Calculated properties

With PBE, we obtain for a (110)-oriented Li3PS2Se2 surface (Fmm2, #42) (film thickness 11.6 Å) an E_vac − E_VBM of 5.93 eV.

Calculations on a 2D form of ordered W0.5Mo0.5O2 (Cm, #8) (1 monolayer) with PBE+D3(BJ) yield an E_vac − E_VBM of 6.51 eV.

Calculations on a (010)-oriented PbSn2O3 surface (P2_1/m, #11) (film thickness 3.9 Å) with HSE06@PBE yield an E_vac − E_VBM of 5.44 eV.

Calculations on a (11-20)-oriented Li2HCl surface (R-3m, #166) (film thickness 8.3 Å) with r2SCAN yield an E_vac − E_VBM of 5.53 eV.